Simulation summary

Calculations on a substitutional Zr impurity at the Sn site in hexagonal Cu3Sn in P6_3/mmc (1 out of 6) with r²SCAN yield a density of states within about 0.4 eV of the Fermi level of 0.307 states/eV per atom.
Calculations on Sb substituting for Pt in Pt2Si in I4/mmm (12.5% Sb) with HSE yield a density of states within about 0.4 eV of the Fermi level of 0.315 states/eV per atom.
Calculations on a substitutional Na impurity at the Zr site in hexagonal Sc3Zr in P-6m2 (1 out of 9) with HSE yield a density of states within about 0.4 eV of the Fermi level of 1.209 states/eV per atom.
With GGA-PBEsol, we obtain for monoclinic Ti8Al3Ga3 in C2/m a density of states within about 0.4 eV of the Fermi level of 0.607 states/eV per atom, a shear modulus (Hill average) of 100.9 GPa, a Young's modulus (Hill average) of 239.3 GPa, a highest zone-centre vibration of the computed cell of 452.0 cm⁻¹, an energy of mixing from Ti4Al3 and Ti4Ga3 in the P6/mmm structure of -10.62 meV/atom and a Poisson's ratio (Hill average) of 0.186.
With GGA-PBEsol, we obtain for In substituting for Ga (4-fold site) in SrFeGa4 in Pmma (1 in 16) a density of states within about 0.4 eV of the Fermi level of 0.632 states/eV per atom, a spin polarisation near the Fermi level of -19.78 %, a net spin moment of the cell of 2.166 μB and a largest spin moment on one atom of 0.987 μB.
With HSEsol, we obtain for a substitutional Au impurity at the Pt site in tetragonal Ir2Rh9Pt in P4/mmm (1 out of 4) a density of states within about 0.4 eV of the Fermi level of 0.920 states/eV per atom.
Calculations on a substitutional Au impurity at the Pd site in rhombohedral RhPd3As8 in R-3 (1 out of 6) with MS0 yield a density of states within about 0.4 eV of the Fermi level of 0.251 states/eV per atom.
Calculations on a substitutional Si impurity at the Sb site (site 2 of 3) in monoclinic Y6Sb5Se in C2/m (1 out of 15) with HSE yield a density of states within about 0.4 eV of the Fermi level of 0.149 states/eV per atom.
Calculations on a neutral missing Sc atom (next to 8 Ag and 6 Sc) in monoclinic Mg2Sc3Ag3 in C2/m (32-atom supercell) with GGA-PBEsol (remark: doubtful: it relaxed to a cell whose proportions differ from the given one's by over 8%) yield a density of states within about 0.4 eV of the Fermi level of 0.825 states/eV per atom.
Calculations on trigonal In3PAs2 in P-3m1 with rMS-RPBEl yield a density of states within about 0.4 eV of the Fermi level of 0.448 states/eV per atom.
Calculations on tetragonal TiNb5Mo4Co2 in I4mm with HISS yield a density of states within about 0.4 eV of the Fermi level of 0.565 states/eV per atom.
Calculations on tetragonal Mg2ScSn in P4/mmm with vdW-DF3-opt2 yield a density of states within about 0.4 eV of the Fermi level of 0.404 states/eV per atom.